DFT results

## MnCl2, isolated sheet, on the lattice of MgCl2
GGA-PBEsol results
directional harmonic mean hole mass ⟨1/mh*⟩⁻¹: 1.075 m_e
maximum local spin moment: 4.500 μ_B

## Zr2SnGeO8 [Cmm2]
GGA-PBEsol results
directional harmonic mean hole mass ⟨1/mh*⟩⁻¹: 1.854 m_e
isotropic shear modulus μ (Hill approximation): 97.89 GPa
E_Hill: 253.7 GPa
Hill-averaged Poisson ratio: 0.296
isotropic aggregate VP: 7.564 km/s